Simulation summary

According to r2SCAN+rVV10, Ni2V2O7 (C2/c) (remark: not the ground state) has a formation energy of -2.1 eV per atom.
According to rev-vdW-DF2, the molybdenum platinum selenide MoPt3Se8 (No. 12) has a formation energy of -0.3 eV per atom.
According to MS2, Ga2AlPSe3 (No. 8) (remark: doubtful: it includes the strain energy of another functional's geometry) has a formation energy of -0.6 eV per atom.
Experimentally, MnB (Pnma) has a formation enthalpy of -75.3 kJ/mol (298 K). At the RPA@PBEsol level, MnB (manganese monoboride) (No. 141) (remark: doubtful: it includes the strain energy of another functional's geometry) shows a formation energy of -0.5 eV per atom.
At the PET-OMAD-S (machine-learned potential) level, ordered Zn0.5Mg0.5Se (No. 8) (ordered variant in Cm) shows a formation energy of -0.9 eV per atom.
At the vdW-DF-cx level, Ba2PdO3 (Immm) (remark: doubtful: it includes the strain energy of another functional's geometry) shows a formation energy of -2.2 eV per atom.
According to HSE06, the Mg-Pt-Al compound Mg4Pt3Al (No. 123) (remark: doubtful: it includes the strain energy of another functional's geometry) has a formation energy of -0.8 eV per atom.
According to HSE06, the hafnium titanium platinum antimonide HfTi2Pt4Sb4 (No. 40) has a formation energy of -1.0 eV per atom.
According to LDA, the Mo-Cr-Ga compound MoCr4Ga (No. 216) has a formation energy of 0.0 eV per atom.
According to HSE06, the Pt-Mn-Cu compound Pt6Mn5Cu (No. 12) (remark: not the ground state; doubtful: it includes the strain energy of another functional's geometry) has a formation energy of -0.5 eV per atom.
At the PET-OMat-S (machine-learned potential) level, the yttrium nickel germanide YNiGe (No. 194) shows a formation energy of -0.8 eV per atom.
At the HSE06 level, Au3POSe3 (Cm) (remark: doubtful: it includes the strain energy of another functional's geometry) shows a formation energy of -0.2 eV per atom.